Crystal & Space group & Case & Functional & Remark & Result \\
\hline
tetragonal Ag4 Se5 Sn1 (001) & #87 & 10.9 Å film & DFT (r2SCAN) & - & γ$_{surf}$ 0.31 J m⁻² \\
Mg3RhPt2In3 & P-62m & - & PBEsol+DMFT & - & computed VBM–CBM gap 0.00 eV \\
tetragonal In5 Sc4 Ti1 (110) & #123 & 4.4 Å film & HISS & doubtful: it includes the strain energy of another functional's geometry & γ$_{surf}$ 1.08 J m⁻² \\
YSc6Se8 & I4/mmm & I substituting for Se (6-fold site), 1 in 16 & MS1 & - & electronic density of states near the Fermi level (within about 0.4 eV) 0.371 states/eV per atom \\